Calculated properties

Within DFT-PBEsol, a Sn substitutional on Sb (Sn$_{\mathrm{Sb}}$) in famatinite (Cu$_{3}$SbS$_{4}$) (on 1 of 4 sublattice sites) is found to have a cell parameter a of 5.339 Å, a unit-cell parameter c of 10.67 Å, a mean distance between the dopant and its 4 nearest neighbours of 2.436 Å and a relative change in volume per atom of -0.338 %.
Within DFT (LDA), tetragonal TiBa$_{3}$O$_{5}$ in I4/mcm is found to have a cell parameter a of 7.121 Å and a unit-cell parameter c of 11.72 Å.
trigonal Al$_{2}$ScLaO$_{6}$ in P-3m1 was studied in DFT-PBE, where its cell parameter a equals 3.481 Å, its unit-cell parameter c equals 11.54 Å, its ρ$_{calc}$ equals 4.577 g/cc, its average nearest-neighbor distance equals 1.947 Å and its mean La–neighbor distance (6 nearest neighbors) equals 2.360 Å.
An Au substitutional on Cd (Au$_{\mathrm{Cd}}$) in cubic perovskite CdCsBr$_{3}$ (25% Au substitution) was studied in DFT-r2SCAN, where its cell parameter a equals 5.574 Å, its mean distance between the dopant and its 6 nearest neighbours equals 2.766 Å and its relative change in volume per atom equals 1.536 %.
A Mg substitutional on In (Mg$_{\mathrm{In}}$) in hexagonal ordered In$_{0.5}$Ga$_{0.5}$S$_{0.5}$Se$_{0.5}$ in P-6m2 (on 1 of 8 sublattice sites) was studied in PBE+D3(BJ), where its cell parameter a equals 3.813 Å, its unit-cell parameter c equals 15.88 Å, its mean distance between the dopant and its 4 nearest neighbours equals 2.585 Å and its relative change in volume per atom equals -1.320 %.
A Cu substitutional on Zn (Cu$_{\mathrm{Zn}}$) in trigonal ordered Mg$_{0.5}$Zn$_{0.5}$O in P3m1 (on 1 of 9 sublattice sites) was studied in DFT-PBE, where its cell parameter a equals 3.303 Å, its unit-cell parameter c equals 5.191 Å, its mean distance between the dopant and its 4 nearest neighbours equals 2.015 Å and its relative change in volume per atom equals -0.134 %.
An I substitutional on Se (I$_{\mathrm{Se}}$) (3-fold site) in monoclinic BiSbSeTe$_{2}$ in Cm (on 1 of 6 sublattice sites) was studied in r2SCAN+D3(BJ), where its cell parameter a equals 7.553 Å, its unit-cell parameter b equals 4.275 Å, its unit-cell parameter c equals 20.40 Å, its mean distance between the dopant and its 3 nearest neighbours equals 3.238 Å and its relative change in volume per atom equals 2.970 %.
An O substitutional on N (O$_{\mathrm{N}}$) in w-BN in P6$_{3}$mc (on 1 of 18 sublattice sites) was studied in DFT-PBEsol, where its cell parameter a equals 2.548 Å, its unit-cell parameter c equals 4.213 Å, its mean distance between the dopant and its 4 nearest neighbours equals 1.664 Å and its relative change in volume per atom equals 0.609 %.
SnSi5Ge6 in P3m1 was studied in DFT-r2SCAN, where its cell parameter a equals 3.972 Å and its unit-cell parameter c equals 19.75 Å.
Within DFT-PBEsol, monoclinic ordered Ge$_{0.7}$Si$_{0.3}$ in Cm is found to have a cell parameter a of 6.869 Å, a unit-cell parameter b of 3.968 Å and a unit-cell parameter c of 16.32 Å.
tetragonal WSi$_{2}$ (with -2.4% equibiaxial strain applied parallel to (001)) was studied in DFT-PBE, where its cell parameter a equals 3.152 Å and its unit-cell parameter c equals 7.937 Å. Experimentally, unstrained WSi2 (tetragonal, I4/mmm) has a = 3.212, c = 7.88 Å.
Within DFT-PBE, a Ge substitutional on P (Ge$_{\mathrm{P}}$) (site 3 of 6) in orthorhombic ordered Ta$_{0.5}$Nb$_{0.5}$P in Imm2 (8.33% Ge substitution) is found to have a cell parameter a of 3.359 Å, a unit-cell parameter b of 3.338 Å, a unit-cell parameter c of 34.51 Å, a mean distance between the dopant and its 6 nearest neighbours of 2.586 Å and a relative change in volume per atom of 1.062 %.